Calculated properties

Ge4SSeTe2 (space group Pm) (Pm order with 17% unlike pairs) was studied in r2SCAN (remark: doubtful: it includes the strain energy of another functional's geometry), where its total energy minus that of the Pm configuration in which 33% of pairs are unlike equals 1.629 meV atom⁻¹. Cd<sub>5</sub>Hg<sub>3</sub>Te<sub>8</sub> (space group Pm) (Pm-type order, 54% pairs of dissimilar atoms) was studied in LDA, where its total energy minus that of the Pm configuration in which 33% of pairs are unlike equals 0.864 meV atom⁻¹.